Calculated properties

Fe6 Ni5 Pd1 (Cmmm) was studied in HSE06 hybrid DFT, where its density of states within about 0.4 eV of the Fermi level equals 0.401 states/eV per atom, its spin polarisation near the Fermi level equals -49.96 % and its largest spin moment on one atom equals 3.295 μB.

ordered Ta$_{0.5}$Nb$_{0.5}$P (Pc) was studied in r2SCAN meta-GGA, where its lattice constant a equals 4.712 Å, its lattice constant b equals 4.712 Å, its lattice constant c equals 6.173 Å, its density equals 8.802 g/cm³, its mean distance to the nearest neighbour equals 2.530 Å and its β of the conventional cell equals 112.4 °.

Within HSE06 hybrid DFT, the neutral Cs vacancy (VCs) in Cs2 O3 Zr1 (Cmcm) (36-atom cell, from the pure elements) (remark: doubtful: it includes the strain energy of another functional's geometry) is found to have a formation energy of 3.98 eV.

Substitutional Sn on the As site (SnAs) in As2 Ba1 O8 Zr1 (C2/m) (1 in 8) was studied in DFT (PBEsol) (remark: doubtful: two programs disagree under PBEsol), where its substitution energy equals 2.44 eV.

Within r2SCAN meta-GGA, Cd substituting for Ta in TaAs (I41md) (25% Cd) is found to have a lattice constant c of 12.15 Å, a mean distance from the doped site to its 6 nearest neighbours of 2.736 Å and a change in volume per atom of 6.843 %.

Within r2SCAN meta-GGA, the (110) surface plane of ordered Sn$_{0.2}$Ge$_{0.4}$Si$_{0.4}$ (C2/m) (8.0 Å film, hydrogen-capped) is found to have a surface energy relative to the bulk and H2 molecules of 0.327 J/m².

Within v2-sregTM, an isolated sheet of Cd1 I4 V1 (C2/m) (2 layers) is found to have a largest spin moment on one atom of 2.592 μB.

Within r²SCAN+rVV10, the neutral Sn vacancy (VSn) in Mn1 Sn1 Te4 Tl2 (I$\bar{4}$2m) (32-atom cell) (remark: not the ground state) is found to have a net spin moment of the cell of 16 μB and a largest spin moment on one atom of 4.452 μB.